DFT results

## K3BiTe3 (P2_13, cubic)
r2SCAN+rVV10 results
vibrational free energy (50 K): 14 meV/atom
vibrational free energy (100 K): 5 meV/atom
vibrational free energy (200 K): -28 meV/atom
vibrational free energy (298 K): -74 meV/atom
vibrational free energy (600 K): -259 meV/atom
vibrational free energy (1000 K): -564 meV/atom

## Cs3MnCl5 (I4/mcm, tetragonal)
r2SCAN+U+rVV10 results
vibrational free energy (50 K): 19 meV/atom
vibrational free energy (100 K): 10 meV/atom
vibrational free energy (200 K): -22 meV/atom
vibrational free energy (298 K): -65 meV/atom
vibrational free energy (600 K): -241 meV/atom
vibrational free energy (1000 K): -534 meV/atom

## pyrochlore Mn2Sb2O7
r2SCAN+U results
vibrational free energy (50 K): 66 meV/atom
vibrational free energy (100 K): 64 meV/atom
vibrational free energy (200 K): 54 meV/atom
vibrational free energy (298 K): 36 meV/atom
vibrational free energy (600 K): -55 meV/atom
vibrational free energy (1000 K): -231 meV/atom

## Hf6O (R-3, rhombohedral)
r2SCAN results
vibrational free energy (50 K): 29 meV/atom
vibrational free energy (100 K): 25 meV/atom
vibrational free energy (200 K): 3 meV/atom
vibrational free energy (298 K): -29 meV/atom
vibrational free energy (600 K): -171 meV/atom
vibrational free energy (1000 K): -418 meV/atom

## 6H-CaAlSi
r2SCAN results
vibrational free energy (50 K): 41 meV/atom
vibrational free energy (100 K): 38 meV/atom
vibrational free energy (200 K): 23 meV/atom
vibrational free energy (298 K): -2 meV/atom
vibrational free energy (600 K): -119 meV/atom
vibrational free energy (1000 K): -332 meV/atom

## CrTeS (P3m1, trigonal)
r2SCAN+rVV10 results
vibrational free energy (50 K): 33 meV/atom
vibrational free energy (100 K): 29 meV/atom
vibrational free energy (200 K): 10 meV/atom
vibrational free energy (298 K): -20 meV/atom
vibrational free energy (600 K): -153 meV/atom
vibrational free energy (1000 K): -388 meV/atom

## Ca8N4S (F-43m)
r2SCAN results
vibrational free energy (50 K): 45 meV/atom
vibrational free energy (100 K): 43 meV/atom
vibrational free energy (200 K): 31 meV/atom
vibrational free energy (298 K): 9 meV/atom
vibrational free energy (600 K): -98 meV/atom
vibrational free energy (1000 K): -298 meV/atom

## double perovskite Ca2CoTeO6
r2SCAN+U results
vibrational free energy (50 K): 64 meV/atom
vibrational free energy (100 K): 63 meV/atom
vibrational free energy (200 K): 55 meV/atom
vibrational free energy (298 K): 39 meV/atom
vibrational free energy (600 K): -47 meV/atom
vibrational free energy (1000 K): -217 meV/atom